Calculated properties

When interstitial H near the polar-face SiO2/4H-SiC interfaces, model 3 (4.7 Å into the 4H-SiC from interface 2, the C face, (000-1), of 4H-SiC against SiO2, bonded to 1 C at charge +1, bonded to 3 Si at charge -1) is calculated with HSE (remark: one site in one model), the net spin moment (charge state -1) is 0.00 μB, the length of the H atom's shortest bond, to Si (charge state -1) is 1.707 Å and the intrinsic atomic orbital (IAO) charge of the H atom (charge state -1) is -0.30 e.

We ran r2SCAN+rVV10 on polar orthorhombic (Pca21) ZrO2 with Sr on 6.25% of the cation sites and compensating vacancies on 3.12% of the O sites (lattice-matched to the polar phase's (111) plane under +2% biaxial strain, own minimum-energy orientation, cation disorder from a single Zr30Sr2O62 SQS) (remark: not checked against measurements; the best-oriented polar phase is strongly distorted) and found that its energy relative to the monoclinic film is -22.5 meV per formula unit.

We ran optB88-vdW//rev-vdW-DF2 on the reaction Mo((CH3)3CN)2(N(CH3)2)* → Mo((CH3)3CN)(N(CH3)2)* + (CH3)3CN* on Si-terminated Mo5Si3(110) (remark: this method puts whole depositions too far uphill; a ligand is bound by another atom than usual) and found that its reaction energy (each species adsorbed separately) is -1.46 eV.

We ran r2SCAN+rVV10 with HSE06 band edges on fluorine replacing antimony in Al2SbAs (space group #115) (alloy with an ordered atomic arrangement) and found that its zero phonon line (electron capture at charge +2) is 1.01 eV, its relaxation energy (electron capture at charge +2) is 0.46 eV, its mean phonon energy (electron capture at charge +2) is 17 meV, its lower bound on the Huang Rhys factor (electron capture at charge +2) is 26.9, its classical barrier to nonradiative capture (electron capture at charge +2) is 0.16 eV and its emission width at 300 K (electron capture at charge +2) is 0.37 eV.

When the gas-phase abstraction Rh(EtCp)(chd) + F → Rh(cyclo[C(CHCH3)CHCHCHCH])(chd) + HF (chd: 1,3-cyclohexadiene) is calculated with ωB97X-D3(BJ), the activation entropy at 298 K and 1 bar (from separated reactants, doublet path) is -127.2 J/(mol K) and the zero-point contribution to the activation enthalpy (from separated reactants, doublet path) is -12.7 kJ/mol.

When the reaction Rh(CH2CHCH2)(CO)2* → Rh(CH2CHCH2)(CO)* + CO* on Si-terminated MnP-type RhSi(011) (axes b < a < c) precovered with 3.8 N(CH3)2 per nm² (1.58 nm² cell) is calculated with RPBE//rev-vdW-DF2 (remark: the reactant is unbound in this method, so this means little), the activation barrier from the adsorbed reactant is 0.75 eV.

When Cl_1 on clean InAs(110) is calculated with HSE06//r2SCAN+rVV10 (remark: the same calculation in r2SCAN+rVV10 missed its lab check on barriers; the program warned about an electronic state), the hopping diffusion barrier in the easiest direction is 0.394 eV and the hopping diffusion barrier in the second easiest direction is 0.705 eV.

We ran r²SCAN on grain boundary diffusion of Mg along the Σ3(111)[1-10] symmetric tilt boundary of fcc Al (remark: this method missed its lab check) and found that its migration barrier of the pair of substitutional Mg and a vacancy on Al sites (along [1-10]) is 0.73 eV and its migration barrier of the pair of substitutional Mg and a vacancy on Al sites (along [11-2]) is 0.73 eV.

When silicon replacing aluminum in Al8SbAs7 (space group #216) (ordered alloy, 16e site, 3 As + 1 Sb neighbours at a mean 2.49 Å, most favourable growth conditions, Δμ_Si = 0 eV and Δμ_Al = -0.54 eV relative to the elements) is calculated with r2SCAN with HSE06 band edges (remark: not checked against measurements), the formation energy with Fermi level at valence band top (charge +1) is -0.29 eV, the formation energy with Fermi level at valence band top (charge -1) is 3.53 eV and the formation energy with Fermi level in mid gap is 0.54 eV.

We ran GGA-PBEsol on a single Pt adatom on monolayer MoS2 under 3% of biaxial tension (remark: the same calculation in r2SCAN+rVV10 missed its lab check on metal adatoms) and found that its adsorption energy from the free atom (negative if bound) is -3.819 eV.

When gaseous GaH3(NMe3) (name: trihydrido(trimethylamine)gallium) is calculated with binary-encounter-Bethe (BEB) theory on G0W0 levels//ωB97X-D3(BJ) (remark: not checked against measurements), the electron-impact ionization rate coefficient (Maxwellian electrons, kT = 2 eV) is 3.8e-16 m³/s, the electron-impact ionization rate coefficient (Maxwellian electrons, kT = 3 eV) is 3.1e-15 m³/s, the electron-impact ionization rate coefficient (Maxwellian electrons, kT = 5 eV) is 2e-14 m³/s and the electron-impact ionization rate coefficient (Maxwellian electrons, kT = 10 eV) is 1.1e-13 m³/s.

We ran RPBE//r2SCAN+rVV10 on the etch step (*Si)SiBr3 + HBr(g) → *SiH + SiBr4(g) (HBr breaking the last Si-Si back bond; once the site has reacted with 2 HBr) on H-covered Si(111) with one adatom bound to each topmost Si (A_cell = 1.15 nm²) (remark: r2SCAN+rVV10 missed its lab check on barriers; may include the relief of strain in an etched pit) and found that its reverse barrier (from the adsorbed products) is 2.63 eV.

When rhodium replacing boron in zinc blende boron nitride is calculated with r2SCAN with HSE06 band edges (remark: less sure for a partly filled d or f shell; the host's gap may be too narrow), the transition level above valence band (+1/0) is 2.62 eV, the transition level below conduction band (+1/0) is 3.17 eV, the transition level above valence band (0/-1) is 3.59 eV and the transition level below conduction band (0/-1) is 2.20 eV.

We ran HSE06-D3(BJ)//r2SCAN+rVV10 on the reaction O-H* + Ti(OtBu)4 → O-Ti(OtBu)3* + tBuOH (first ligand exchange) on low-cristobalite SiO2(101) carrying 4.9 single (Q³) SiOH groups per 100 Å² (A_cell = 1.63 nm²) and found that its lowest unoccupied level of the slab (after the step, with any gaseous product gone, relative to vacuum) is -1.53 eV.

We ran r2SCAN molecular dynamics on one impact of a neutral 25 eV Ar atom on adsorbate-free monoclinic HfO2(-111) (incident 30° off normal, on a line 0.55 Å from Hf 1.2 Å below the top and 1.68 Å from O 0.6 Å below the top, slab at 0 K, depth measured down from the highest host atom, negative above it) (remark: one trajectory, not a mean) and found that its kinetic energy of the projectile (at 1.2 fs) is 25.04 eV, its kinetic energy of the projectile (at 7.1 fs) is 25.04 eV, its kinetic energy of the projectile (at 13 fs) is 24.94 eV, its kinetic energy of the projectile (at 18.9 fs) is 24.06 eV, its kinetic energy of the projectile (at 24.9 fs) is 17.52 eV and its kinetic energy of the projectile (at 30.2 fs) is 3.42 eV.

We ran PBEsol on r2SCAN+rVV10 geometries on a vacuum-separated ZrO2 (001) slab containing 6 cation planes and constructed from the non-centrosymmetric orthorhombic structure (space group Pca2_1) (polar axis c, with 1 × (O added as a peroxide) on each face per 27 Å² cell, faces named by its polarization as cut) (remark: not checked against measurements; the film left that phase as it relaxed, and what it became depends on the search) and found that its vacuum level at the polarization's positive face minus that at its negative face is 0.00 eV.

When a Ga atom (bonded to 4 O; 3.33 Å from the defect) at an O vacancy (charge +2; the missing O was bonded to 2 In, 1 Ga and 1 Zn; nearest metals Ga at 2.1 Å, In at 2.3 Å, Zn at 2.6 Å, In at 3.1 Å and Zn at 3.3 Å) in a-InGaZnO (In:Ga:Zn = 1:2:1) is calculated with r²SCAN (remark: such values missed their lab check; a learned potential made the glass), the quadrupole coupling C_Q of ⁷¹Ga is 14.1 MHz and the field-gradient asymmetry η is 0.48.

When BBr3(a) → BBr2(a) + Br(a) on the Mo(111) facet is calculated with harmonic transition-state theory on RPBE//rev-vdW-DF2, the log10 of the backward rate constant in s⁻¹ (300 °C, per site at unit coverages) is 5.5.

When AlN (space group F-43m) (in tension along [100], other stresses relaxed) is calculated with r²SCAN, the true tensile stress (at 15% tensile strain) is 41.3 GPa, the true tensile stress (at 17.5% tensile strain) is 49.1 GPa and the true tensile stress (at 20% tensile strain) is 56.7 GPa.

When a Zn atom (bonded to 5 O; 3.86 Å from the defect) at interstitial H (charge +1; as a hydroxyl; nearest metals Zn at 2.2 Å, Zn at 2.4 Å, Zn at 2.6 Å, Zn at 2.7 Å and In at 2.8 Å) in a-In-Zn-O (cation ratio In:Zn = 1:5) is calculated with HSE06 on r2SCAN geometries (remark: such values missed their lab check; a learned potential made the glass), the quadrupole coupling C_Q of ⁶⁷Zn is 19.0 MHz.

We ran HSE06 on r2SCAN geometries on an O atom (bonded to 1 Ga and 2 Zn; 2.27 Å from the defect) at an O vacancy with one H 4.3 Å away (charge +1; as H on metal; the missing O was bonded to 3 Ga and 1 Zn; the metals nearest to the vacant site are Ga at 2.1 Å, Zn at 2.2 Å, Ga at 2.4 Å, Ga at 2.5 Å and Ga at 3.1 Å) in low-density amorphous structure of InGaZnO4 at 5.53 grams per cubic centimetre (remark: such values missed their lab check; a learned potential made the glass; the structure isn't a minimum in HSE06) and found that its quadrupole coupling C_Q of ¹⁷O is 4.89 MHz.

When Ni on Al's site in GaAl3P4 (space group P-43m) (an ordered alloy, in the growth that favours it most, with chemical potentials relative to the elements of -0.66 eV for Ni and -1.19 eV for Al) is calculated with r2SCAN with HSE06 band edges (remark: not converged with the cell's size; not checked against measurements), the formation energy with Fermi level at valence band top (charge +1) is 1.90 eV.

When V_O near the Al2O3/In0.5Ga0.5As(110) interface (2.5 Å into the amorphous Al2O3 from interface 2, the lower (110) face of In0.5Ga0.5As against Al2O3, at a site bonded to 3 Al, Fermi level at the VBM of In0.5Ga0.5As, against O2 molecules) is calculated with r²SCAN (remark: one site in one model; not converged with the cell's size; not checked against measurements), the formation energy (charge +1) is 6.35 eV and the formation energy (charge 0) is 5.59 eV.

We ran TASK on r2SCAN geometries on Be-doped AlSb (F-43m, 5.4×10²⁰ cm⁻³, 3.12% of Al sites substituted) (neutral dopants in a periodic supercell, lattice constants fixed at the undoped r2SCAN+rVV10 values, without SOC) (remark: not checked against measurements) and found that its energy of the conduction valley at L relative to the band edge (undoped host) is 0.373 eV, its change on doping in the energy of the conduction valley at L relative to the band edge is -0.009 eV, its energy of the conduction valley at Γ relative to the band edge (undoped host) is 0.956 eV and its change on doping in the energy of the conduction valley at Γ relative to the band edge is -0.020 eV.